First-principles data

Q: What does PBEsol give for KNbS3 in Amm2?
A: The crystal density is 3.296 g/cc, the mean NN distance is 2.479 Å, the unit cell dimension a is 4.643 Å, the unit cell dimension b is 6.905 Å, the cell parameter along the c axis is 7.174 Å and the average distance from the S site to the atoms in its nearest-neighbour shell is 2.332 Å.

Task: estimate the r2SCAN+D3(BJ) result for monoclinic ordered ReS1.5Se0.5 in Pm.
Answer: crystal density 8.233 g/cc, mean NN distance 2.398 Å, unit cell dimension a 5.828 Å, unit cell dimension b 3.054 Å, β (conventional cell) 106.6 degrees and average nearest-neighbor distance at the 6-coordinate Re site 2.429 Å

Task: estimate the r2SCAN result for YGaAlN3 in P63mc.
Answer: crystal density 4.779 g/cc, mean NN distance 1.964 Å, unit cell dimension a 3.337 Å, cell parameter along the c axis 16.41 Å and average nearest-neighbor distance at the 4-coordinate Y site 2.187 Å

Task: estimate the r2SCAN result for tetragonal Nb2Al in I4/mmm.
Answer: crystal density 6.763 g/cc, mean NN distance 2.844 Å, unit cell dimension a 3.449 Å, cell parameter along the c axis 8.786 Å and average nearest-neighbor distance at the 10-coordinate Al site 2.862 Å
When Nb2Al (P42/mnm) is measured, the density is 6.87 g/cm³.

Task: estimate the r2SCAN result for hexagonal CdWN2 in P63mc.
Answer: crystal density 11.22 g/cc, mean NN distance 2.108 Å, unit cell dimension a 2.961 Å, cell parameter along the c axis 12.64 Å and average distance from the Cd site to the atoms in its nearest-neighbour shell 2.154 Å

Task: estimate the r2SCAN result for Ca2ScAuO6 in Fm-3m.
Answer: crystal density 5.571 g/cc, mean NN distance 2.125 Å, unit cell dimension a 7.929 Å and average nearest-neighbor distance at the 12-coordinate Ca site 2.804 Å

Q: What does r2SCAN give for triclinic CsVOBr3Cl in P1?
A: The crystal density is 3.604 g/cc, the mean NN distance is 2.326 Å, the unit cell dimension a is 5.260 Å, the unit cell dimension b is 6.554 Å, the cell parameter along the c axis is 7.385 Å and the average Cl nearest-neighbor distance is 2.248 Å.

Q: What does r2SCAN give for hexagonal CaHOBr in P63mc?
A: The crystal density is 3.282 g/cc, the mean NN distance is 1.769 Å, the unit cell dimension a is 3.928 Å, the cell parameter along the c axis is 10.38 Å and the average nearest-neighbor distance at the 3-coordinate Ca site is 2.350 Å.